DFT results

Formula & Case & Functional & Remark & NQCC C_Q for Ga-71 [MHz] \\
\hline
amorphous InGaZnO$_{4}$ quenched at 3 K/ps & Ga atom (bonded to 5 O; 3.63 Å from the defect) at interstitial H (charge +1; as a hydroxyl; nearest metals Ga at 2.3 Å, In at 2.5 Å, In at 2.8 Å, In at 3.1 Å and Zn at 3.2 Å) & LAK on r2SCAN geometries & such values missed their lab check; a learned potential made the glass & -12.4 \\